DFT results

When the sodium bismuth silver chloride NaBiAg$_2$Cl$_6$ [R3, #146] (at 6 GPa) is calculated with HSE, the mean electron mass is 1.00 electron masses.
When Al$_{15}$La$_3$Ge$_5$O$_{37}$ [Cc, #9] is calculated with r²SCAN+D3(BJ) (remark: doubtful: the cell isn't fully relaxed), the mean electron mass is 0.51 electron masses.
We ran optB88-vdW on Y2CuAgSe4 [C2/m] (C2/m order with 100% unlike pairs) and found that its mean electron mass is 0.55 electron masses.
When Cs3Na2Cl3IBr [I-4m2] (on the lattice of Cs3Ag2Cl3IBr) is calculated with GGA-PBEsol, the mean electron mass is 0.40 electron masses.
We ran r²SCAN on CsKGe2As2 [P3m1] (remark: doubtful) and found that its mean electron mass is 0.18 electron masses.
We ran r²SCAN+D3(BJ) on H$_8$TiP$_2$F$_6$ [P-3m1, #164] (remark: doubtful) and found that its mean electron mass is 6.55 electron masses.
We ran GGA-PBEsol on LiBrF6 [R-3m] (remark: doubtful) and found that its mean electron mass is 2.72 electron masses.
We ran HSE06+D3 on C$_6$Cl$_4$O$_2$ [P2$_1$/c, #14] (+1.5% biaxial strain in the (001) plane, other dimensions held) (remark: doubtful) and found that its mean electron mass is 4.89 electron masses.
When Ca$_2$Cs$_2$AsSb [P4mm, #99] (on the lattice of Cs2Sr2AsSb) is calculated with HSE, the mean electron mass is 0.22 electron masses.
When the lithium silver indium chloride LiAg$_2$InCl$_6$ [R3, #146] (on the lattice of LiAg2BiCl6) is calculated with r²SCAN, the mean electron mass is 0.44 electron masses.
When CuAlTe2 [I-42d] (-2.25% uniaxial strain along [001], other dimensions held) is calculated with HSE, the mean electron mass is 0.40 electron masses.
When C$_6$Cl$_2$N$_2$S$_4$ [P2$_1$/c, #14] (-1.2% biaxial strain in the (001) plane) is calculated with HSE06+D3, the mean electron mass is 1.62 electron masses.
We ran r²SCAN on Zn$_5$S$_3$Se$_2$ [R3m, #160] (-2.25% uniaxial strain along [0001], other dimensions held) and found that its mean electron mass is 0.17 electron masses.
When the cadmium mercury zinc sulfide CdHgZn$_2$S$_4$ [Pm, #6] is calculated with GGA-PBEsol, the mean electron mass is 0.11 electron masses.
We ran r²SCAN on the magnesium cadmium zinc sulfide MgCd$_4$Zn$_3$S$_8$ [P3m1, #156] (-1.6% uniaxial strain along [0001]) and found that its mean electron mass is 0.20 electron masses.
When the rubidium chloride RbCl$_3$ [R-3m, #166] is calculated with GGA-PBEsol, the mean electron mass is 1.53 electron masses.